Calculated properties

Measurements on SrFeO3 (Pm-3m) find a = 3.87 Å (perovskite) and a density of 5.488 g/cm³ (perovskite, from unit-cell volume).
Q: What does DFT (r2SCAN) give for cubic perovskite SrFeO3?
A: The lattice constant a is 3.828 Å, the density is 5.670 g/cm³, the mean distance to the nearest neighbour is 2.072 Å, the shortest distance from Fe to its first shell of neighbours is 1.914 Å and the longest distance from Fe to its first shell of neighbours is 1.914 Å.

Q: What does DFT (r2SCAN) give for Al1 La1 Ni1 [C2/m, monoclinic]?
A: The lattice constant a is 11.40 Å, the lattice constant b is 4.350 Å, the lattice constant c is 5.152 Å, the density is 5.955 g/cm³, the mean distance to the nearest neighbour is 2.530 Å and the β of the conventional cell is 101.3 °.

Task: estimate the DFT (r2SCAN) result for ordered Si0.5Ge0.25Sn0.25 [Fmm2, orthorhombic].
Answer: lattice constant a 4.050 Å, lattice constant b 9.707 Å, lattice constant c 10.33 Å, density 4.047 g/cm³, mean distance to the nearest neighbour 2.448 Å and shortest distance from Sn to its first shell of neighbours 2.591 Å

Q: What does DFT (r2SCAN) give for Ba2 Sr1 Zn1 [Cmm2, orthorhombic]?
A: The lattice constant a is 5.784 Å, the lattice constant b is 5.792 Å, the lattice constant c is 11.14 Å, the density is 3.807 g/cm³, the mean distance to the nearest neighbour is 3.600 Å and the mean distance from Sr to its 4 nearest neighbours is 3.393 Å.

Task: estimate the DFT (r2SCAN) result for In2 Ni1 [Fm-3m, cubic].
Answer: lattice constant a 6.165 Å, density 8.173 g/cm³, mean distance to the nearest neighbour 2.670 Å and mean distance from In to its 4 nearest neighbours 2.670 Å

Q: What does DFT (r2SCAN) give for Al3GaC2O2 [Fmm2] (+1.6% uniaxial strain along [010])?
A: The lattice constant a is 6.560 Å, the lattice constant b is 6.733 Å, the lattice constant c is 8.325 Å, the density is 3.734 g/cm³, the mean distance to the nearest neighbour is 1.914 Å and the shortest distance from Ga to its first shell of neighbours is 1.906 Å.

Task: estimate the DFT (r2SCAN) result for C4 Si3 W1 [Amm2, orthorhombic] ((001)-plane biaxial strain: -4.5%).
Answer: lattice constant a 2.931 Å, lattice constant b 6.062 Å, lattice constant c 9.482 Å, density 6.232 g/cm³, mean distance to the nearest neighbour 1.865 Å and shortest distance from Si to its first shell of neighbours 1.829 Å

Task: estimate the DFT (PBEsol) result for Hg1 La1 Mg2 P3 [P63/mmc, hexagonal].
Answer: lattice constant a 4.247 Å, lattice constant c 21.07 Å, density 4.854 g/cm³, mean distance to the nearest neighbour 2.613 Å, shortest distance from La to its first shell of neighbours 2.976 Å and longest distance from La to its first shell of neighbours 2.976 Å

Task: estimate the DFT (r2SCAN) result for Ba1 C1 F1 [C2/m, monoclinic] ((001)-plane biaxial strain: +2.4%).
Answer: lattice constant a 7.899 Å, lattice constant b 4.488 Å, lattice constant c 7.486 Å, density 4.229 g/cm³, mean distance to the nearest neighbour 2.165 Å and shortest distance from Ba to its first shell of neighbours 2.621 Å

Q: What does DFT (r2SCAN) give for Cd2 Pb3 Se1 Te4 [R-3m, rhombohedral]?
A: The lattice constant a is 4.446 Å, the lattice constant c is 54.24 Å, the density is 7.702 g/cm³ and the mean distance to the nearest neighbour is 3.088 Å.

Q: What does DFT (r2SCAN) give for Al1 Ga2 In2 N5 [R3m, rhombohedral]?
A: The lattice constant a is 3.297 Å, the lattice constant c is 40.83 Å, the density is 6.040 g/cm³ and the mean distance to the nearest neighbour is 1.959 Å.

Q: What does DFT (r2SCAN) give for Ga2 Nb1 Rh3 [P4/mmm, tetragonal]?
A: The lattice constant a is 2.912 Å, the lattice constant c is 10.05 Å, the density is 10.54 g/cm³ and the mean distance to the nearest neighbour is 2.612 Å.